* YMgNi2Ge2 (P-3m1, trigonal): r2SCAN σ_abs/V for a small spherical nanoparticle in water at λ = 400–700 nm 21 μm²/μm³, σ_abs/V for a small spherical nanoparticle in water at λ = 700–1350 nm 8.3 μm²/μm³
* IrGe2 (I4/mcm): r2SCAN σ_abs/V for a small spherical nanoparticle in water at λ = 400–700 nm 14 μm²/μm³, σ_abs/V for a small spherical nanoparticle in water at λ = 700–1350 nm 6.3 μm²/μm³
* Ba2AgGa4Sn3 (P-4m2): r2SCAN σ_abs/V for a small spherical nanoparticle in water at λ = 400–700 nm 13 μm²/μm³, σ_abs/V for a small spherical nanoparticle in water at λ = 700–1350 nm 4.7 μm²/μm³
* Sc4MgGa3 (R-3m, rhombohedral): r2SCAN σ_abs/V for a small spherical nanoparticle in water at λ = 400–700 nm 14 μm²/μm³, σ_abs/V for a small spherical nanoparticle in water at λ = 700–1350 nm 3.3 μm²/μm³
* Sr2Mg3Zn4 (Cmce, orthorhombic): r2SCAN σ_abs/V for a small spherical nanoparticle in water at λ = 400–700 nm 22 μm²/μm³, σ_abs/V for a small spherical nanoparticle in water at λ = 700–1350 nm 3.4 μm²/μm³
* YSe2 (P4/nmm, tetragonal): r2SCAN σ_abs/V for a small spherical nanoparticle in water at λ = 400–700 nm 23 μm²/μm³, σ_abs/V for a small spherical nanoparticle in water at λ = 700–1350 nm 4.6 μm²/μm³
* BaCa2Zn (P4/mmm, tetragonal): r2SCAN σ_abs/V for a small spherical nanoparticle in water at λ = 400–700 nm 44 μm²/μm³, σ_abs/V for a small spherical nanoparticle in water at λ = 700–1350 nm 8.2 μm²/μm³
* L1₂-ordered Pd3Ag: r2SCAN σ_abs/V for a small spherical nanoparticle in water at λ = 400–700 nm 19 μm²/μm³, σ_abs/V for a small spherical nanoparticle in water at λ = 700–1350 nm 4.3 μm²/μm³
* Sr2Pd4GaSn3 (P-4m2, tetragonal): r2SCAN σ_abs/V for a small spherical nanoparticle in water at λ = 400–700 nm 39 μm²/μm³, σ_abs/V for a small spherical nanoparticle in water at λ = 700–1350 nm 4.3 μm²/μm³
* CaNiAgGe (P4/nmm, tetragonal): r2SCAN σ_abs/V for a small spherical nanoparticle in water at λ = 400–700 nm 30 μm²/μm³, σ_abs/V for a small spherical nanoparticle in water at λ = 700–1350 nm 6.3 μm²/μm³
* LaNbGe (P4/nmm, tetragonal): r2SCAN σ_abs/V for a small spherical nanoparticle in water at λ = 400–700 nm 12 μm²/μm³, σ_abs/V for a small spherical nanoparticle in water at λ = 700–1350 nm 4.6 μm²/μm³
* Sc2C (Cmcm): r2SCAN σ_abs/V for a small spherical nanoparticle in water at λ = 400–700 nm 18 μm²/μm³, σ_abs/V for a small spherical nanoparticle in water at λ = 700–1350 nm 5.9 μm²/μm³
* V2RhPt (P4/mmm, tetragonal): r2SCAN σ_abs/V for a small spherical nanoparticle in water at λ = 400–700 nm 8.4 μm²/μm³, σ_abs/V for a small spherical nanoparticle in water at λ = 700–1350 nm 3.6 μm²/μm³
* CeEuCo4Si4 (P4/mmm, tetragonal): r2SCAN σ_abs/V for a small spherical nanoparticle in water at λ = 400–700 nm 20 μm²/μm³, σ_abs/V for a small spherical nanoparticle in water at λ = 700–1350 nm 7.3 μm²/μm³
* Ca2YGaO (P4/mmm): r2SCAN σ_abs/V for a small spherical nanoparticle in water at λ = 400–700 nm 19 μm²/μm³, σ_abs/V for a small spherical nanoparticle in water at λ = 700–1350 nm 4.9 μm²/μm³
* Sr2Pt3AuSn4 (P-4m2, tetragonal): r2SCAN σ_abs/V for a small spherical nanoparticle in water at λ = 400–700 nm 30 μm²/μm³, σ_abs/V for a small spherical nanoparticle in water at λ = 700–1350 nm 5.6 μm²/μm³